Computed values

Crystal; Symmetry; System; Theory; out-of-plane strain ε⊥ for the (0001) orientation [%]
HfSn4Se10 (hafnium tin selenide); P-3m1; (0001)-plane biaxial strain: +1%; r2SCAN+D3(BJ); -0.787
Ir2CoPdSi2 (iridium cobalt palladium silicide); P3m1; (0001)-plane biaxial strain: -1%; DFT (r2SCAN); 1.382